- Cs₂SnPbI₆ in Pmn2₁: PET-OMat-S (machine-learned potential) volume 47.9 Å³/atom
- PtNiSi₂ in P4mm: PBE volume 13.4 Å³/atom
- Co₂PdPt₃Ni₂ in Amm2: PET-OMat-S (machine-learned potential) volume 13.3 Å³/atom
- Hf₄ZrSc₃Si₄Ge₄ in Cm: PBEsol volume 17.6 Å³/atom